Within rev-vdW-DF2 on r²SCAN+rVV10 geometries, one HF molecule in low-density amorphous SiO2 (remark: not checked against measurements; the glass is a bond-switching model; in some cells one of the path's saddles is unconfirmed, so the barrier may be too low, or a lower path may be missing) is found to have a permeation energy barrier ΔE_perm (top of the easiest pathway through the glass, with the free gas as zero), median value for 5 cells of -0.17 eV and a median percolation barrier for diffusion through 5 glass cells, each measured from its deepest site of 0.27 eV.
One CH4 molecule in p-OSG (SiCOH) with 2 CH3 per 3 Si (cell composition Si27C18O45H54) (bottleneck of one cell, d(center–nearest atom) = 2.71 Å in the unperturbed host, guest–host d_min = 2.41 Å for H···H) was studied in rev-vdW-DF2 on r²SCAN+rVV10 geometries (remark: not checked against measurements; the glass is a bond-switching model; the gas only turns or shifts at the saddle; one of the path's saddles is unconfirmed, so the barrier may be too low; a lower path may be missing), where its Ea for permeation (highest transition state on the easiest route through the glass vs. the free gas) equals -0.10 eV and its diffusion barrier (highest point on the lowest-barrier path through the glass, relative to the lowest-energy site) equals 0.14 eV.
Within r²SCAN on r²SCAN+rVV10 geometries, one Xe atom in amorphous SiO2 with one OH group to six Si (modelled as Si36O75H6) (at one cell's bottleneck, in a ring of 10 Si and 10 O atoms, centred 2.01 Å from the nearest atom of the undisturbed glass, closest contact Xe to O 2.88 Å) (remark: not checked against measurements; the glass is a bond-switching model) is found to have an Ea for permeation (highest transition state on the easiest route through the glass vs. the free gas) of 2.22 eV and a diffusion barrier (highest point on the lowest-barrier path through the glass, relative to the lowest-energy site) of 2.31 eV.
Within r²SCAN+rVV10, one H2O molecule in glassy Si4O5N2 (bottleneck of one cell, ring = 8 Si + 4 N + 4 O, d(bottleneck center–nearest atom) = 1.59 Å in the unperturbed host, guest–host d_min = 1.38 Å for H···O) (remark: not checked against measurements; a learned potential made the glass; for the intact gas, which may also react with the glass) is found to have an Ea for permeation (highest transition state on the easiest route through the glass vs. the free gas) of 0.89 eV, a diffusion barrier (highest point on the lowest-barrier path through the glass, relative to the lowest-energy site) of 1.70 eV and a ZPE correction to the permeation barrier of 0.14 eV.